According to HSE06 on r2SCAN geometries, an O atom (bonded to 1 In, 1 Ga and 2 Zn; 3.55 Å from the defect) at interstitial H (charge +1; as a hydroxyl; nearest metals Zn at 2.5 Å, Ga at 2.5 Å, In at 2.6 Å, Zn at 2.6 Å and In at 2.9 Å) in amorphous InGaZnO4 (remark: such values missed their lab check; a learned potential made the glass; includes a lasting rearrangement of the glass) has a ¹⁷O QCC (C_Q) of -1.18 MHz.